WC run on TiTaWAl₉ [#42] finished: density of states within about 0.4 eV of the Fermi energy = 0.261 states/eV per atom
DFT-PBE run on Zr₇C₃N₄ [#12], under biaxial strain of -0.8% in the (001) plane finished: density of states within about 0.4 eV of the Fermi energy = 0.268 states/eV per atom, energy relative to the unstrained structure = 2.695 meV per atom, ⟨σ∥⟩ (tension positive) = -4.153 GPa